Calculated properties

rhombohedral Zr3TaFe8 (space group R3m, #160)
functional: r²SCAN
number of electrons in occupied 4d states per Zr atom: 3.2
EF-referenced center of mass of the occupied Zr 4d partial DOS: -2.45 eV
number of electrons in occupied 5d states per Ta atom: 4.0
EF-referenced center of mass of the occupied Ta 5d partial DOS: -2.55 eV
number of electrons in occupied 3d states per Fe atom: 6.7
EF-referenced center of mass of the occupied Fe 3d partial DOS: -2.64 eV

CoAuTe4 (space group P2/m)
functional: r2SCAN+rVV10
number of electrons in occupied 3d states per Co atom: 7.9
EF-referenced center of mass of the occupied Co 3d partial DOS: -2.00 eV
number of electrons in occupied 5d states per Au atom: 9.5
EF-referenced center of mass of the occupied Au 5d partial DOS: -5.23 eV
number of electrons in occupied 5s states per Te atom: 1.9
EF-referenced center of mass of the occupied Te 5s partial DOS: -11.80 eV

Mg5Al(OH)13·4H2O (space group P1)
functional: r2SCAN+rVV10
dNN(O–H): 0.96 Å
dNN(Al–O): 1.86 Å
dNN(Mg–O): 2.00 Å

monoclinic Zn2TeO5 (space group C2/c, #15)
functional: r²SCAN
B/G ratio: 3.32
longitudinal acoustic velocity: 5.83 km/s
transverse sound velocity: 2.70 km/s
average acoustic velocity: 3.04 km/s
Debye characteristic temperature: 405 K
minimum phonon thermal conductivity: 1.3 W/mK